We ran PBEsol on Ti substituting for Zr in HfZrN2 (P-6m2) (1 in 9) and found that its DOS near EF (about ±0.4 eV) is 0.257 states/eV per atom.
When a neutral vacant Nb site in HfNbS4 (No. 164) (24-atom host supercell) is calculated with r2SCAN, the DOS near EF (about ±0.4 eV) is 0.216 states/eV per atom.
When a neutral La-on-Au antisite in LaAu2Si2 (No. 139) (25-atom host supercell) is calculated with revPBE, the DOS near EF (about ±0.4 eV) is 0.314 states/eV per atom.
When Fe at the Ni position (next to 1 Ge, 6 Ni and 6 Si) in Ni4GeSi3 (No. 146) (25% Fe-doped) is calculated with LDA, the DOS near EF (about ±0.4 eV) is 0.366 states/eV per atom.
We ran WC on a substitutional Mn impurity in bcc niobium metal (12.5% Mn-doped) and found that its DOS near EF (about ±0.4 eV) is 1.103 states/eV per atom.
We ran r2SCAN on a 2D sheet of NbWS4 and found that its DOS near EF (about ±0.4 eV) is 0.410 states/eV per atom.
We ran r2SCAN+D3(BJ)-ATM on P at the S position (site 4 of 4) in Mo3NbS8 (No. 187) (12.5% P-doped) (remark: doubtful) and found that its DOS near EF (about ±0.4 eV) is 0.363 states/eV per atom.
When WCoIr (No. 74) is calculated with rVV10, the DOS near EF (about ±0.4 eV) is 1.248 states/eV per atom.